Computed values

Calculations on the reaction Si-N + HF → Si-F + H-N of one molecule with one Si-N bond in amorphous phase of Si₃N₄ (attack on the Si of an SiN4 unit at one 1.78 Å bond chosen for a low saddle point, leaving N shared by 3 Si at 116° and 125° to that bond) with r2SCAN+rVV10 (remark: barely checked against measurements; a learned potential made the glass; probably about 0.2 eV too low, to judge by coupled cluster on molecules; next to no barrier is left with zero-point energy; the attacked bond doesn't fully break) yield an activation barrier (from the molecule's lowest state beside the bond) of 0.08 eV.

Calculations on the reaction SiH4 → SiH3* + H* (opening one of the surface's Si-Ge bonds) on chlorine-passivated Si₀.₅Ge₀.₅(100)-(2×1) surface with a single Cl on every dimer atom (surface cell area 1.22 nm²) with optB88-vdW//r2SCAN+rVV10 (remark: r2SCAN+rVV10 missed its lab check on barriers; one random arrangement of the alloy) yield an activation barrier (from the adsorbed state) of 1.81 eV and a transition-state energy (relative to the separated reactants) of 1.62 eV.

Calculations on the reaction MoO2Br* + H2 → MoHO2* + HBr on methylated a-SiO₂ (SiOCH model, 2.8 Si-CH₃/nm², 1.4 OH/nm²) after the reaction O-H* + MoO₂Br₂ → O-MoO₂Br* + HBr (surface cell area 1.45 nm²) with ωB97M-V//r2SCAN+rVV10 (remark: not checked against measurements; one patch of a glass that a learned potential made; the slab may have a lower form) yield an activation barrier (from the adsorbed state) of 1.58 eV, a transition-state energy (relative to the separated reactants) of 1.51 eV, a reaction energy (from the separated reactants to the adsorbed products) of 0.96 eV, a reaction energy (from the separated reactants to the separated products) of 1.30 eV and a desorption energy of the gaseous product of 0.33 eV.

With ωB97M-V//r2SCAN+rVV10, we obtain for the reaction Si-H* + aniline → Si-NHPh* + H2 on Si(100)-(2×1) surface with one OH and one H per dimer and all OH groups aligned on one side of the row (surface cell area 1.18 nm²) (remark: r2SCAN+rVV10 missed its lab check on barriers) an activation barrier (from the adsorbed state) of 1.85 eV and a transition-state energy (relative to the separated reactants) of 1.07 eV.

With RPBE//r2SCAN+rVV10, we obtain for the reaction SiH2Cl2(g) → SiH2Cl* + Cl* (dissociative adsorption) at the two atoms of one dimer (bare Ge and bare Ge) on otherwise Cl-terminated Ge(001)-(2×1) (2.56 nm² supercell) (remark: r2SCAN+rVV10 missed its lab check on barriers) an activation barrier (from the adsorbed state) of 0.67 eV, a transition-state energy (relative to the separated reactants) of 0.72 eV, a reverse barrier of 1.01 eV and an overall barrier (largest rise from any state to a later one) of 0.72 eV.

Calculations on the reaction C (second layer) + Si (top layer) → C (top layer) + Si (second layer) (direct exchange between the top two layers; the two bonded atoms swap places directly, with no adatom or vacancy to help) on Cl-covered Si(001)-2×1, strained by −3.0% in its plane (2.22 nm² cell) with rev-vdW-DF2//r2SCAN+rVV10 (remark: not checked against measurements) yield an activation barrier of 3.45 eV and a reverse barrier (from an intermediate) of 2.16 eV.